Calculated properties

Q: What does r2SCAN+rVV10 give for BiSBr [Pnma]?
A: The shortest Bi–S bond length is 2.66 Å and the shortest Bi–Br bond length is 3.03 Å.

Q: What does r2SCAN give for Th2Hg3Sn3 [Pmmm]?
A: The first-neighbor distance r(Hg–Hg) is 3.24 Å, the shortest Hg–Sn bond length is 3.27 Å and the shortest Th–Sn bond length is 3.27 Å.

Q: What does r2SCAN give for ErScS3 [Pnma, #62]?
A: The shortest Sc–S bond length is 2.52 Å and the shortest Er–S bond length is 2.70 Å.

Q: What does r2SCAN+rVV10 give for FrK2Cu3P2 [R-3m, #166]?
A: The shortest Cu–P bond length is 2.23 Å, the shortest K–P bond length is 3.34 Å and the shortest Fr–K bond length is 3.68 Å.

Q: What does r2SCAN+rVV10 give for LiBa2GeH [P21/m]?
A: The shortest Li–H bond length is 2.05 Å, the shortest Ba–H bond length is 2.82 Å and the shortest Li–Ge bond length is 2.82 Å.

Task: estimate the r2SCAN result for LaY6Pd3 [Cmc21, #36].
Answer: shortest Y–Pd bond length 2.74 Å and shortest La–Pd bond length 2.81 Å

Task: estimate the r2SCAN result for SrPdPtSn2 [I-4m2, #119].
Answer: shortest Pd–Sn bond length 2.65 Å, shortest Pt–Sn bond length 2.65 Å and shortest Sr–Pd bond length 3.58 Å

Task: estimate the r2SCAN result for V2MoCr [R-3m, #166].
Answer: shortest V–Cr bond length 2.57 Å and shortest V–Mo bond length 2.57 Å

Task: estimate the r2SCAN result for Rb4Tc6S13 [C2/c].
Answer: first-neighbor distance r(S–S) 2.09 Å, shortest Tc–S bond length 2.37 Å and shortest Rb–S bond length 3.20 Å

Q: What does r2SCAN+U give for Rb2LiMoF6 [Fm-3m, #225]?
A: The shortest Mo–F bond length is 2.07 Å, the shortest Li–F bond length is 2.10 Å and the shortest Rb–F bond length is 2.95 Å.

Task: estimate the r2SCAN+U result for CaCoP2O7 [P-1, #2].
Answer: shortest P–O bond length 1.50 Å, shortest Co–O bond length 2.09 Å and shortest Ca–O bond length 2.30 Å

Q: What does r2SCAN give for Sc2Pt4Si3 [Cmce, #64]?
A: The shortest Pt–Si bond length is 2.43 Å and the shortest Sc–Pt bond length is 2.90 Å.